{"formula": "perovskite sodium iron trifluoride(100) surface", "case": "11.3 Å film", "xc": "DFT (r2SCAN)", "CBM depth below vacuum [eV]": 2.79}
{"formula": "SnPb₃Se₃Te(110) surface", "sg": "P4mm", "case": "6.3 Å film", "xc": "HISS", "CBM depth below vacuum [eV]": 2.99}
{"formula": "CuLaO₃(010) surface", "sg": "Pbcm", "case": "12.6 Å film", "xc": "DFT (PBEsol)", "CBM depth below vacuum [eV]": 4.13}
{"formula": "NiAgK₂Br₆(101̄0) surface", "sg": "R3̄", "case": "6.3 Å film", "xc": "DFT (r2SCAN)", "CBM depth below vacuum [eV]": 6.07}
{"formula": "CdIn4Sb4S", "sg": "R3m", "case": "(11-20) surface, 4.5 Å film", "xc": "DFT (PBEsol)", "CBM depth below vacuum [eV]": 3.72}
{"formula": "ThPo₂Br₂(001) surface", "sg": "C2/m", "case": "13.5 Å film", "xc": "DFT (PBEsol)", "CBM depth below vacuum [eV]": 4.85}
{"formula": "AlSrSiH(112̄0) surface", "sg": "P3m1", "case": "12.6 Å film", "xc": "DFT (PBEsol)", "CBM depth below vacuum [eV]": 3.57}
{"formula": "CuCaSb(112̄0) surface", "sg": "P6₃/mmc", "case": "4.4 Å film", "xc": "HSE03+SOC", "CBM depth below vacuum [eV]": 2.90}
{"formula": "Rb2Cu2ZrS4", "sg": "C2/m", "case": "(010) surface, 7.6 Å film", "xc": "DFT (PBEsol)", "CBM depth below vacuum [eV]": 2.68}
{"formula": "CdPb₂O₂I₂", "sg": "C2/m", "case": "2D sheet, 2 layers", "xc": "HISS", "CBM depth below vacuum [eV]": 2.96}
{"formula": "ordered Si₀.₅Sn₀.₅(110) surface", "sg": "Pnnm", "case": "9.8 Å film, hydrogen-capped", "xc": "LAK", "CBM depth below vacuum [eV]": 3.40}
{"formula": "ordered In₀.₅Ga₀.₅P(010) surface", "sg": "Cm", "case": "10.0 Å film", "xc": "r2SCAN+SOC", "CBM depth below vacuum [eV]": 4.13}
{"formula": "SnMgP(0001) surface", "sg": "R3̄m", "case": "9.1 Å film", "xc": "DFT (r2SCAN)", "CBM depth below vacuum [eV]": 2.79}
{"formula": "CrLiSe₂(112̄0) surface", "sg": "R3̄m", "case": "7.3 Å film", "xc": "DFT (r2SCAN)", "CBM depth below vacuum [eV]": 4.66}
{"formula": "yttrium tantalate(110) surface", "sg": "I4₁md", "case": "4.9 Å film", "xc": "DFT (r2SCAN)", "CBM depth below vacuum [eV]": 3.01}
{"formula": "ZrS₂Br₂", "case": "2D sheet", "xc": "DFT (r2SCAN)", "CBM depth below vacuum [eV]": 4.56}
{"formula": "PdRb₂F₃Cl(110) surface", "sg": "Amm2", "case": "7.1 Å film", "xc": "r2SCAN+SOC", "CBM depth below vacuum [eV]": 2.82}
{"formula": "post-perovskite calcium tin oxide(110) surface", "case": "9.0 Å film", "xc": "DFT (r2SCAN)", "CBM depth below vacuum [eV]": 3.77}
{"formula": "gallium trifluoride", "case": "(101̄0)-oriented film, about 7 Å thick", "xc": "DFT-LDA", "CBM depth below vacuum [eV]": 5.86}
{"formula": "MoZnN₂(112̄0) surface", "sg": "P6₃mc", "case": "4.3 Å film", "xc": "r2SCAN+SOC", "CBM depth below vacuum [eV]": 4.62}
{"formula": "ordered Mg₀.₂Cd₀.₈O", "case": "(001)-oriented film, about 9 Å thick, with Hg for the outermost Cd", "xc": "DFT (r2SCAN)", "CBM depth below vacuum [eV]": 5.08}
{"formula": "AlGa₂P₃(010) surface", "sg": "Cc", "case": "17.3 Å film", "xc": "DFT (r2SCAN)", "CBM depth below vacuum [eV]": 4.24}
{"formula": "Bi₂UO₆(112̄0) surface", "sg": "P3̄m1", "case": "3.9 Å film", "xc": "DFT (r2SCAN)", "CBM depth below vacuum [eV]": 4.05}
{"formula": "barium orthosilicate(010) surface", "sg": "P2₁/m", "case": "11.4 Å film", "xc": "hybrid DFT (HSE06)", "CBM depth below vacuum [eV]": 1.38}